Computed values

## Sc5Sb4S (I4/mmm)
Eliashberg theory (on r2SCAN's linear response, with PBEsol's spin-orbit correction) results
coherence length ξ of the defect-free superconductor from r2SCAN, with any correction for spin-orbit interaction: 407 nm
product λ⟨ω²⟩ of EPC constant and mean square phonon frequency in r2SCAN, with any SOC correction: 90 meV²
ω_log (r2SCAN, with any SOC correction): 7.9 meV

## Ni3RhGa4(11-23) slab (R3), spin-unpolarized
DFT (PBEsol) results
surface energy σ: 1.7 J/m2